Computed values

SiO2 on Si0.75Ge0.25(001) strained to Si, Si dangling bond (backed by two Si and one Ge, a centre of the Pb family) near the interface, 0.9 Å into the Si0.75Ge0.25 from interface 1, total charge 0, reaction: Si• + HF → Si-F + H
functional: LC-ωPBE
remark: one path at one site in one model; the released atom ends up bonded, not free; not checked against measurements
forward activation energy: 1.76 eV

SiO2 on (001)-oriented Si, Si dangling bond (backed by three Si, a model of the Pb1 centre) near the interface, 0.6 Å into the Si from interface 2, total charge 0, reaction: Si-H + HCl → Si-Cl + H2
functional: r2SCAN+rVV10
remark: one path at one site in one model; not checked against measurements
forward activation energy: 1.02 eV
energy of the transition state relative to the final state: 1.65 eV
reaction energy (negative = exothermic): -0.64 eV